Computed values

Ga2SeTe2, 2D sheet
functional: PBEsol
formation energy: -0.28 eV/atom

CuO8ScW2 (P2, #3)
functional: PBEsol
formation energy: -2.27 eV/atom

NiMoP (P-62m)
functional: PBEsol
formation energy: -0.32 eV/atom

GeLuNbO8Si (I-4m2, #119)
functional: PBEsol
formation energy: -2.72 eV/atom

Cd3B2Ge3C2 (P-6m2)
functional: LDA
remark: doubtful: it includes the strain energy of another functional's geometry
formation energy: 0.94 eV/atom

Ge2HfO6Zr (Pmm2, #25)
functional: MACE-MPA-0 (machine-learned potential)
formation energy: -2.43 eV/atom

Al6Cu2Mo2Ta (Cm, #8)
functional: PBE
formation energy: -0.16 eV/atom

NbVReWS8 (Pmm2)
functional: PET-OMat-S (machine-learned potential)
remark: doubtful: it includes the strain energy of another functional's geometry
formation energy: -0.75 eV/atom